Computed values

Q: What does HSE give for Gd substituting for Ge in zinc-blende GeSi (μi = μi(pure element) for every species) (remark: not converged with the cell's size; the guest's 4f shell is frozen; not checked against measurements)?
A: The defect formation energy E^f for a mid-gap Fermi level is 2.25 eV, the preferred defect charge q with the electron chemical potential at mid-gap is -1 e, the defect formation energy at the valence band maximum (q = +1) is 2.23 eV, the defect formation energy at the valence band maximum (q = 0) is 2.48 eV and the defect formation energy at the valence band maximum (q = -1) is 2.79 eV.